First-principles data

| formula | case | theory | shortest Au–C separation, defect charge -1 [Å] | Au displacement from the ideal lattice site, charge state -1 [Å] | shortest Au–C separation, defect charge -2 [Å] | Au displacement from the ideal lattice site, charge state -2 [Å] | shortest Au–C separation, defect charge -3 [Å] | Au displacement from the ideal lattice site, charge state -3 [Å] |
|---|---|---|---|---|---|---|---|---|
| 4H-CSi | gold substituting for silicon (Au_{Si}), lattice site of multiplicity 2 and Wyckoff letter b, bonded to 4 C, bond lengths averaging 1.89 Å | HSE06 hybrid DFT | 2.11 | 0.06 | 2.13 | 0.02 | 2.15 | 0.02 |